* hexagonal CrAs<sub>2</sub> [P-6m2]: SCAN V/N 17 Å^3/atom